Simulation summary

Within DFT (r2SCAN), an In atom (bonded to 5 O; to 6 O without the defect; 3.39 Å from the defect) at an O vacancy (charge +2; the missing O was bonded to 1 Ga and 2 Zn; nearest metals Zn at 2.1 Å, Zn at 3.1 Å, Zn at 3.3 Å, Zn at 3.4 Å and In at 3.4 Å) in a-InGaZnO4 (low density, 5.24 g/cc) (remark: such values missed their lab check, which had only other elements; a learned potential made the glass; includes a lasting rearrangement of the glass) is found to have a ¹¹⁵In nuclear quadrupole coupling constant (C_Q) of -253 MHz and a quadrupolar asymmetry of 0.43. the noncentrosymmetric orthorhombic Pca2₁ polymorph of Hf0.5Zr0.5O2 ((001) film at -3% biaxial strain, one quasi-random Hf16Zr16O64 cell, uniform polarization reversal through the tetragonal structure) was studied in HSE06 on r2SCAN+rVV10 geometries (remark: not checked against measurements), where its activation barrier for ferroelectric switching equals 61.7 meV per formula unit. A metal with a share of the trapped electrons at interstitial H (charge -1; with two electrons trapped on metals) in amorphous In-Ga-Zn-O (In:Ga:Zn = 3:1:2) was studied in r2SCAN ΔSCF (remark: not checked against measurements; a learned potential made the glass; most sites may ionize in a larger cell; some sites aren't minima in HSE06; some sites include a lasting rearrangement of the glass; most sites are probably less stable than at charge +1), where its In 3d XPS BE shift variability between sites where the probed atom is In (1 SD, n = 28) equals 0.31 eV. Within PBE0-D3(BJ)//ωB97X-D3(BJ), the gas-phase dissociative ionization e⁻ + IrCp(CO)(N2) → IrCp(N2)⁺ + CO + 2 e⁻ (remark: not checked against measurements) is found to have an E_th (thermochemical, 0 K) of 9.64 eV.